{"formula": "amorphous aluminum hafnium lanthanum oxide (Hf/(Al+Hf+La) = 0.17, La/(Al+Hf+La) = 0.16)", "xc": "r2SCAN+rVV10", "remark": "a learned potential made the glass; this method failed its lab check; its conductivities tend to be low", "diffuson thermal conductivity (Allen-Feldman) at 300 K [W m⁻¹ K⁻¹]": 0.926, "coefficient of thermal diffusivity at 300 K [mm²/s]": 0.397}
{"formula": "amorphous La58Sr42 oxide", "xc": "r2SCAN+rVV10", "remark": "a learned potential made the glass; this method failed its lab check; its conductivities tend to be low", "diffuson thermal conductivity (Allen-Feldman) at 300 K [W m⁻¹ K⁻¹]": 0.700, "coefficient of thermal diffusivity at 300 K [mm²/s]": 0.357}